DFT results

adsorbed PO on Ru(10-15) was studied in rev-vdW-DF2, where its net Bader charge on the adsorbate equals -0.49 e, its work function change on adsorption (one adsorbate per 1.35 nm²) equals 0.20 eV and its highest harmonic wavenumber of the adsorbate equals 896 cm-1.

acetylacetone (enol) adsorbed on fluorinated wurtzite ZnO(10-10), with 11.9 F per nm² (coverage 0.75 per nm², intact) was studied in r2SCAN+rVV10 (remark: the surface is metastable, as it has a lower form; at best metastable, as a reacted form is lower in r2SCAN+rVV10; a bond of the surface opens), where its net Bader charge on the adsorbate equals 0.11 e and its vacuum level shift on adsorption equals -1.52 eV.

XeF2-adsorbed α-quartz SiO2 (0001) surface, 9.7 geminal silanol groups/nm² (coverage 0.70 per nm², intact) was studied in r2SCAN+rVV10, where its net Bader charge on the adsorbate equals 0.00 e and its vacuum level shift on adsorption equals -0.04 eV.

Within r2SCAN+rVV10, adsorbed NH2 on a bare α-Al2O3 (0001) surface (coverage 0.73 per nm², intact) is found to have a net Bader charge on the adsorbate of -0.19 e, a vacuum level shift on adsorption of -0.41 eV and a magnitude of the adsorbate's Hirshfeld spin moment of 0.71 μB.

Within rev-vdW-DF2, C6H6 on CO/Rh(111) at a precoverage of 7.9 CO/nm² (1.01 nm² cell) is found to have a net Bader charge on the adsorbate of 0.23 e, a work function change on adsorption of -0.89 eV and a highest harmonic wavenumber of the adsorbate of 3141 cm-1.

HCOOH adsorbed on Mo(110) precovered with 8.9 Cl per nm² (1.12 nm² cell) was studied in rev-vdW-DF2, where its net Bader charge on the adsorbate equals -0.02 e, its work function change on adsorption equals -0.15 eV and its highest harmonic wavenumber of the adsorbate equals 3474 cm-1.

Within rev-vdW-DF2, the CH3N(C)CH3 adsorbate on the Al/Rh-terminated RhAl(110) facet is found to have a net Bader charge on the adsorbate of -0.17 e, a work function change on adsorption (one adsorbate per 1.01 nm²) of -1.13 eV and a highest harmonic wavenumber of the adsorbate of 3047 cm-1.

Al(CH3CH(CH2)CH3) adsorbed on Al-terminated Al3Ti(110) was studied in rev-vdW-DF2, where its net Bader charge on the adsorbate equals -0.08 e, its work function change on adsorption (one adsorbate per 1.4 nm²) equals -0.28 eV and its highest harmonic wavenumber of the adsorbate equals 3003 cm-1.

adsorbed Al(Me-amd)(C2H5) on Al3Sc(111) with Al/Sc termination (Me-amd: N,N'-dimethylacetamidinate) was studied in rev-vdW-DF2, where its net Bader charge on the adsorbate equals -0.09 e, its work function change on adsorption (one adsorbate per 1.16 nm²) equals -0.95 eV and its highest harmonic wavenumber of the adsorbate equals 3036 cm-1.

Within rev-vdW-DF2, Al(dmap)I adsorbed on Al-terminated θ-CuAl2(001) (dmap: 1-dimethylamino-2-propoxide) is found to have a net Bader charge on the adsorbate of -0.66 e, a work function change on adsorption (one adsorbate per 1.46 nm²) of -0.92 eV and a highest harmonic wavenumber of the adsorbate of 3046 cm-1.

atomic Cl adsorbed on fluorinated rutile GeO2(110), with 5.6 terminal F and 5.6 bridging F per nm² (coverage 0.93 per nm²) was studied in r2SCAN+rVV10, where its net Bader charge on the adsorbate equals 0.00 e, its vacuum level shift on adsorption equals 0.03 eV and its magnitude of the adsorbate's Hirshfeld spin moment equals 0.96 μB.

SiClCH2CHCH2 adsorbed on Si-terminated IrSi(011) (axes b < a < c) was studied in rev-vdW-DF2, where its net Bader charge on the adsorbate equals 0.00 e, its work function change on adsorption (one adsorbate per 1.57 nm²) equals -0.20 eV and its highest harmonic wavenumber of the adsorbate equals 3005 cm-1.

the BH3/TiN(100) adsorption system with a bare substrate (coverage 0.86 per nm², intact) was studied in r2SCAN+rVV10, where its net Bader charge on the adsorbate equals 0.02 e and its work function change on adsorption equals 0.36 eV.

Within rev-vdW-DF2, the CHC adsorbate on the Al/Co-terminated CoAl(110) facet is found to have a net Bader charge on the adsorbate of -1.48 e, a work function change on adsorption (one adsorbate per 0.91 nm²) of -0.12 eV and a highest harmonic wavenumber of the adsorbate of 3025 cm-1.

Within r2SCAN+rVV10, acetic acid adsorbed on bare CoSi2(111), ending in a Si-Co-Si trilayer (coverage 0.91 per nm², intact) (remark: at best metastable, as a reacted form is lower in r2SCAN+rVV10) is found to have a net Bader charge on the adsorbate of -0.17 e and a work function change on adsorption of -1.31 eV.

Within r2SCAN+rVV10, HF adsorbed on bare Si(100), with buckled dimers (p(2×2)) (coverage 0.85 per nm², intact) (remark: at best metastable, as a reacted form is lower in r2SCAN+rVV10) is found to have a net Bader charge on the adsorbate of -0.07 e and a vacuum level shift on adsorption of -0.05 eV.